* fluorinated monoclinic ZrO2(001) carrying 7.5 μ-F per nm², after 5.6 HF per nm² have adsorbed, 1.07 nm² slab cell: r2SCAN+rVV10 (remark: a rebuilt layer, which a real surface needn't reach; from a provisional projection) mean F-Zr ICOHP (added F bonded to 1 Zr) -5.62 eV, mean F-Zr bond order ICOBI (added F bonded to 1 Zr) 0.68